{"formula": "Mg-doped tetragonal (P42/nmc) HfO2 with Mg on 3.12% of cation sites and compensating vacancies on 1.56% of O sites", "case": "clamped to the polar phase's (001) plane at 0% biaxial strain, in its own lowest orientation, one quasi-random Hf31MgO63 cell", "xc": "DFT (PBEsol)", "remark": "not checked against measurements; the tetragonal cell is distorted, and is tetragonal only on average", "theoretical band-gap energy (counting any defect levels) [eV]": 4.11}
{"formula": "zinc blende AlN doped with 25% Lu on the cation sites", "case": "stress-free, one quasi-random Al36Lu12N48 cell", "xc": "HSE06 on r2SCAN+rVV10 geometries", "remark": "this method missed its lab check", "theoretical band-gap energy (counting any defect levels) [eV]": 4.08}
{"formula": "cubic rocksalt (B1) GaN with 2.08% boron substitution on the cation sublattice", "case": "stress-free, one quasi-random Ga47BN48 cell", "xc": "HSE06 on r2SCAN+rVV10 geometries", "remark": "this method missed its lab check", "theoretical band-gap energy (counting any defect levels) [eV]": 2.06}
{"formula": "planar-constrained hexagonal h-AlN with 41.7% of the cations replaced by Sc", "case": "clamped to the wurtzite phase's (0001) plane at +3% biaxial strain, one quasi-random Al28Sc20N48 cell", "xc": "DFT (LDA)", "remark": "the same calculation in HSE06 missed its lab check", "theoretical band-gap energy (counting any defect levels) [eV]": 1.16}
{"formula": "wurtzite Al0.75Sc0.25N with Y on 8.33% of the cation sites", "case": "(0001) film at -3% biaxial strain, one quasi-random Al32Sc12Y4N48 cell, lowest unconstrained path found for polarization reversal in 48 formula units", "xc": "HSE06 on r2SCAN+rVV10 geometries", "theoretical band-gap energy (at the transition state) [eV]": 4.26}
{"formula": "zinc blende Al0.67Sc0.33N with La on 8.33% of the cation sites", "case": "stress-free, one quasi-random Al28Sc16La4N48 cell", "xc": "r2SCAN+rVV10", "remark": "the same calculation in HSE06 missed its lab check", "theoretical band-gap energy (counting any defect levels) [eV]": 2.67}
{"formula": "12.5 cat% Si-doped t-HfO2 (P42/nmc) with dopants filling, one after another, neighboring cation layers normal to the polar-phase a axis", "case": "stress-free, Hf28Si4O64 cell", "xc": "HSE06 on r2SCAN+rVV10 geometries", "remark": "not checked against measurements; the tetragonal cell is distorted, and is tetragonal only on average", "theoretical band-gap energy (counting any defect levels) [eV]": 6.07}
{"formula": "a (111) superlattice of perovskite SrTiO3 and LaAlO3", "case": "1 and 1 cation planes in turn, stress-free, space group I-4", "xc": "r2SCAN+rVV10", "remark": "not checked against measurements; its symmetry isn't settled", "theoretical band-gap energy [eV]": 3.41}
{"formula": "Y-doped m-HfO2 (space group P21/c), 6.25 cat.% Y, with 1.56% compensating and 3.12% uncompensated vacancies on the O sites", "case": "stress-free, one quasi-random Hf30Y2O61 cell", "xc": "r2SCAN+rVV10", "remark": "not checked against measurements", "theoretical band-gap energy (counting any defect levels) [eV]": 1.09}
{"formula": "polar orthorhombic HfO2 (space group Pca2_1) with 12.5% of the cations replaced by Sc and 6.25% of the anions replaced by F", "case": "stress-free, one quasi-random Hf28Sc4O60F4 cell", "xc": "r2SCAN+rVV10", "remark": "not checked against measurements", "theoretical band-gap energy (counting any defect levels) [eV]": 4.90}
{"formula": "TiO2:La,Ta (rutile, 1 La_Ti + 1 Ta_Ti in 16 f.u.)", "case": "lowest arrangement found, stress-free, space group P1", "xc": "HSE06 on r2SCAN+rVV10 geometries", "remark": "not checked against measurements; the rutile cell is partly reconstructed; the rutile cell can't hold a distortion that may lower it", "theoretical band-gap energy [eV]": 3.54}
{"formula": "Zn-Zr co-doped wurtzite AlN with 25% Zn and 25% Zr on the cation sites", "case": "stress-free, one quasi-random Al24Zn12Zr12N48 cell", "xc": "r2SCAN+rVV10", "remark": "the same calculation in HSE06 missed its lab check", "theoretical band-gap energy (counting any defect levels) [eV]": 1.98}